Computed values

| compound | symmetry | case | functional | remark | result |
|---|---|---|---|---|---|
| bare Ru(0001) surface | - | reaction [C6H15O3Si]* + Ru(EtCp)2 → EtCp* + [C6H15O3Si]Ru(EtCp)* (Ru(EtCp)2 = bis(ethylcyclopentadienyl)ruthenium) at a full inhibitor layer of trimethoxy(propyl)silane (bound by Si(nPr)(OMe)3 → SiC6H15O3* + ½ H2; 1.9 per nm²), 1.57 nm² slab cell, gas phase at 10 Pa | transition-state theory on optB88-vdW//r2SCAN+rVV10 | not checked against measurements; a higher saddle may lie on the way; with estimated vibrations | log10 of the rate constant of the reaction from the adsorbed state in s⁻¹ (250 °C) -23.2 |
| gaseous NbS⁻ | - | triplet, anion of: niobium monosulfide | r2SCAN-D4//ωB97X-D3(BJ) | the singlet is spin-contaminated, so the true gap is probably about twice this; a ground state's spin is unsure | electronic energy of the singlet relative to the triplet 0.25 eV |
| strained Si$_{0.5}$Ge$_{0.5}$(001)-(2×1):H, lattice-matched in plane to Si (−2.0%), with the reaction site excluded from the H coverage | - | reaction Si2H6(g) → SiH3* + SiH3* (dissociative adsorption; SiH3 goes to the Si atom and SiH3 to the Ge atom) at the two atoms of one dimer (bare Si and bare Ge), slab model with a 2.36 nm² lateral cell | transition-state theory on r2SCAN+rVV10 | this method missed its lab check on barriers; one random arrangement of the alloy | log10 of the rate of crossing the barrier in s⁻¹ (from the gas at 1 Torr, per free site, 400 °C) 0.4; log10 of the rate of crossing the barrier in s⁻¹ (from the gas at 1 Torr, per free site, 600 °C) 0.8; log10 of the rate of crossing the barrier in s⁻¹ (from the gas at 1 Torr, per free site, 800 °C) 1.1; log10 of the rate of crossing the barrier in s⁻¹ (from the gas at 1 Torr, per free site, 1000 °C) 1.3; log10 of the rate constant of crossing the barrier in s⁻¹ (from the adsorbed state, 400 °C) 7.5; log10 of the rate constant of crossing the barrier in s⁻¹ (from the adsorbed state, 600 °C) 8.6 |
| electron-impact dissociative attachment of BCl$_2$(O$_2$CH) gas forming BCl(O$_2$CH) and Cl⁻ | - | - | PBE0-D3(BJ)//ωB97X-D3(BJ) | not checked against measurements | thermochemical threshold energy at 0 K 0.75 eV |
| nitrogen substituting for oxygen in amorphous indium gallium oxide with In:Ga = 2:1 | - | O site, d(O–Ga) = 1.92, 1.93 Å and d(O–In) = 2.12, 2.17 Å in the pristine structure | DFT-HSE06 | a learned potential made the glass; not checked against measurements, and a related check on crystals missed; a single hole may be bound too weakly; one site in one model | effective correlation energy U -0.55 eV |
| am-Al$_2$O$_3$ with a surface OH concentration of 7.2 per nm² | - | I atom (bonded to Si) of intact adsorbed SiI4, at a coverage of 0.90/nm² | HSE06 ΔSCF on r2SCAN+rVV10 geometries | not checked against measurements; one small patch, and a learned potential made the glass; the surface is metastable, as it has a lower form; at best metastable, as a reacted form is lower | core-level I 3d5/2 binding-energy shift (relative to I bonded to Si in gaseous SiI4) -3.05 eV |
| gas-phase ion-pair formation e⁻ + IrCp2 → IrCp⁺ + Cp⁻ + e⁻ | - | - | r2SCAN-D4//ωB97X-D3(BJ) | not checked against measurements | thermochemical threshold energy at 0 K 9.34 eV |
| reaction Co(tmeda)* → Co(CH3N(CH2)CH2CH2N(CH3)CH3)* + H* on Si-terminated CoSi2(111) | - | tmeda: tetramethylethylenediamine | r2SCAN+rVV10//rev-vdW-DF2 | this method puts whole depositions too far uphill | reaction energy (each species adsorbed separately) -0.01 eV |
| HfO$_2$:Sr (Pca2₁, 6.25% cation-site substitution, 3.12% of O sites vacant for charge balance) | - | single-domain (001) epitaxial film at +2% in-plane biaxial strain, single Hf$_{30}$Sr$_2$O$_{62}$ SQS, 1 ∥ long axis, 3 ∥ polarization defined relative to the fluorite phase | r2SCAN+rVV10 | - | clamped-ion piezoelectric constant e33 0.49 C/m²; internal-strain part of the piezoelectric constant e33 -2.47 C/m²; clamped-ion elastic constant C33 408 GPa |
| one Pd atom on free-standing graphene with a 21.8° tilt boundary of pentagons and heptagons | - | where it lands | r2SCAN+rVV10 | - | Bader charge of Pd 0.24 e; Hirshfeld moment of Pd 0.00 μB; net spin moment 0 μB; shortest Pd-C distance 2.13 Å |
| amorphous InGaZnO4 of low density (5.24 g/cm³) | - | O atom (neighbours In at 2.09 Å (which has 4 O), Zn at 2.13 Å (5 O), In at 2.14 Å (4 O), Zn at 2.15 Å (4 O); 3.6 Å from the defect) at an O vacancy (charge +1; the missing O was bonded to 1 In, 1 Ga and 1 Zn; nearest metals In at 1.8 Å, Zn at 2.1 Å, Ga at 2.8 Å, In at 3.0 Å and Ga at 3.3 Å) | LAK on r2SCAN geometries | a learned potential made the glass; this form is never the stable one in HSE06 | net s spin on the atom (in its PAW sphere) 0.006 electrons; net p spin on the atom (in its PAW sphere) 0.056 electrons |
| oxygen vacancy in amorphous Ga$_2$O$_3$ | - | - | DFT-HSE06 | a learned potential made the glass; not checked against measurements | standard deviation over samples of the long-range migration barrier from the deepest site (charge +2) 0.24 eV |
| aqueous [Mo(NO3)(H2O)5]²⁺ | - | octahedral, quartet, ligand bound by 1 O; ligand, in any protonation state: nitrate | ωB97M-V/SMD//B3LYP-D4 with 12 explicit outer waters | - | total intrinsic atomic orbital charge on the outer waters 0.78 e |
| gaseous Nb(NtBu)H⁺ | - | doublet, cation of: (tert-butylimido)hydridoniobium | ωB97X-D3(BJ) | - | zero-point energy 3.620 eV |
| Si vacancy with added H near the interface of SiO2 on Si(001) (model 3) | - | 3.4 Å from interface 1 on the Si side | DFT-HSE06 | one site in one model | net spin moment (charge state 0) 1 μB; length of the H atom's shortest bond, to Si (charge state 0) 1.492 Å; intrinsic atomic orbital (IAO) charge of the H atom (charge state 0) -0.09 e; largest Hirshfeld spin of one atom, on Si (charge state 0) 0.47 μB |
| AlN | - | aluminum–nitrogen divacancy ($\mathrm{Va_{Al}}$–$\mathrm{Va_{N}}$), charge +3, spin 3/2, about Cs symmetry, nucleus: Al with 4 N at 1.87 to 1.88 Å, 1.88 Å from the atom with the most spin, mean of 2 alike | DFT-HSE06 | a state with opposed spins is lower; the ground state is unsure | quadrupole coupling eQVzz/h of ²⁷Al -2.39 MHz; field-gradient asymmetry η 0.43; net spin on the atom (in its Voronoi cell) 0.002 electrons; net s spin on the atom (in its PAW sphere) -0.003 electrons; net p spin on the atom (in its PAW sphere) -0.005 electrons; net d spin on the atom (in its PAW sphere) 0.005 electrons |
| free-standing HfO$_2$ slab (parent phase: polar orthorhombic Pca21, orientation: (011), cation layers: 8) | - | 1×2 slab, polar c axis, OH⁻ and H⁺ adsorbed on the positive and negative faces respectively, 1 of each per 74 Å² cell | r2SCAN+rVV10 | not checked against measurements | spacing between cation layers 7 and 8 (counted from the polarization's positive face) 1.547 Å |
| the reaction TaNBr2* → TaNBr* + Br* on N-terminated ε-TaN(10-11) | - | - | r2SCAN+rVV10//rev-vdW-DF2 | this method puts whole depositions too far uphill | reaction energy (each species adsorbed separately) -0.12 eV |
| amorphous SiO$_2$ film surface with an areal OH density of 4.1/nm² | - | reaction O-H* + Mo(cht)(CO)3 → O-Mo(CO)3(cht·H)* (Mo(cht)(CO)3 = tricarbonyl(cycloheptatriene)molybdenum) at a full inhibitor layer of bis(dimethylamino)dimethylsilane (bound by SiMe2(NMe2)2 + H* → SiC4H12N* + C2H7N; 2.1 per nm²), 1.45 nm² of surface per supercell | r2SCAN+rVV10 | not checked against measurements; one patch of a glass that a learned potential made; the slab has a lower form | transition-state energy (relative to the separated reactants) 0.87 eV; activation barrier (from the adsorbed state) 1.71 eV; shift of the transition-state energy by the inhibitor (inhibited less uninhibited surface, each at its best site) 0.82 eV; reaction energy (from the separated reactants to the adsorbed products) 0.23 eV |
| TiO$_2$ (rutile) | - | (110) film biaxially strained by 0%, I212121 structure, indexed on the parent rutile cell with a ≤ b | DFT-PBEsol | the same calculation in PBEsol on the r2SCAN+rVV10 structure missed its lab check; its symmetry isn't settled | optical permittivity along a 7.29; optical permittivity along b 7.29; optical permittivity along c 8.80 |
| a free-standing (100) film of 6 cation layers cut from polar orthorhombic (Pca21) Hf0.5Zr0.5O2 | - | polar axis c, Hf and Zr in alternate planes, with 2 NH3 taken up on each face per 26 Å² cell | HSE06 on r2SCAN+rVV10 geometries | not checked against measurements; the lowest empty level may be a vacuum state; sensitive to the arrangement of H; the k-mesh can miss a band edge | electron affinity (polarization's positive face) 0.59 eV; electron affinity (polarization's negative face) 1.31 eV; calculated band gap (counting any surface states) 3.61 eV |
| polar orthorhombic (Pca21) ZrO2 with Gd on 3.12% of the cation sites, Ga on 3.12% of the cation sites and compensating vacancies on 1.56% of the O sites | - | stress-free, one quasi-random Zr30GdGaO63 cell, uniform polarization reversal with oxygen crossing the cation planes, through Pbcm | HSE06 on r2SCAN+rVV10 geometries | 4f levels left out | calculated band gap (at the transition state) 4.96 eV |
| gas-phase ion-pair formation e⁻ + AlH(OMe) → AlH⁺ + OCH3⁻ + e⁻ | - | - | r2SCAN-D4//ωB97X-D3(BJ) | not checked against measurements | thermochemical threshold energy at 0 K 10.18 eV |
| TaAs | I4$_1$md, #109 | free-standing (112) slab, 0.67 nm thick,, [11$\bar{1}$] transport at 300 K, 6 atomic planes, top and bottom surfaces differ, upper one terminated by Ta | PBEsol + non-self-consistent spin-orbit coupling on rescaled r2SCAN geometries | not checked against measurements; functionals differ widely on its moments; very sensitive to the Fermi level | ballistic conductance per width (Fermi level shifted by -0.2 eV) 2.07 G₀/nm; ballistic conductance per width (Fermi level shifted by -0.1 eV) 1.93 G₀/nm; ballistic conductance per width (Fermi level shifted by +0.1 eV) 2.69 G₀/nm; ballistic conductance per width (Fermi level shifted by +0.2 eV) 2.55 G₀/nm |
| RuO$_2$ on the Ru/Si-terminated CsCl-type RuSi(110) surface | - | - | rev-vdW-DF2 | this method missed its lab check on binding energies; the surface itself rearranges | harmonic free energy of adsorption at 10 Pa (200 °C) -3.52 eV; harmonic free energy of adsorption at 10 Pa (300 °C) -3.24 eV; harmonic free energy of adsorption at 10 Pa (400 °C) -2.96 eV |
| gas-phase reaction GaH2F → GaHF + H | - | - | a collision-limit estimate on PBE0-D3(BJ) | not checked against measurements | log10 of an upper bound on the high-pressure rate constant in s⁻¹ (200 °C) -17.9; log10 of an upper bound on the high-pressure rate constant in s⁻¹ (300 °C) -11.8; log10 of an upper bound on the high-pressure rate constant in s⁻¹ (400 °C) -7.5 |
| Y$_3$Ni$_4$B$_4$C$_3$ | I4/mmm, #139 | DFT-r2SCAN optimised crystal structure | DFT-PBEsol | - | ballistic conductance per area (across the (001) plane) 0.308 ×10¹⁵ S/m²; ballistic conductance per area (across the (100) plane) 0.396 ×10¹⁵ S/m²; ballistic conductance per area (across the (110) plane) 0.423 ×10¹⁵ S/m²; ballistic conductance per area (across the (101) plane) 0.395 ×10¹⁵ S/m²; ballistic conductance per area (across the (111) plane) 0.422 ×10¹⁵ S/m² |
| fragmentation pathway [InH$_2$]⁺ → InH + [H]⁺ (gas phase) | - | - | ωB97M-V//ωB97X-D3(BJ) | not checked against measurements | dissociation energy at 0 K 8.25 eV |
| N$_2$H$_4$ → N$_2$H$_3$ + H (gas phase) | - | parent molecule: hydrazine | PBE0-D3(BJ)//ωB97X-D3(BJ) | not checked against measurements | bond dissociation energy at 0 K 3.27 eV |
| gas-phase dissociative ionization e⁻ + YHEt2 → YHEt⁺ (rearranged) + C2H5 + 2 e⁻ | - | - | ωB97M-V//ωB97X-D3(BJ) | not checked against measurements | thermochemical threshold energy at 0 K 8.36 eV |
| adsorbed HBr on a hydroxylated rutile SnO$_2$(110) slab with 4.7 terminal OH and 4.7 bridging OH per square nanometre | - | molecular adsorption, coverage 0.78 nm⁻² | RPBE-D3//r2SCAN+rVV10 | not checked against measurements; depends on the slab's thickness; at best metastable, as a reacted form is lower in r2SCAN+rVV10 | adsorption energy (negative if bound) -0.29 eV |
| TiSi | Pnma, #62 | (111) slab, outer planes as cut: Ti/Si/Si/Ti at depths of 0.0/0.6/1.0/1.6 Å, axes: 6.5 × 3.6 × 5.0 Å | rev-vdW-DF2 | not checked against measurements | work function 3.72 eV |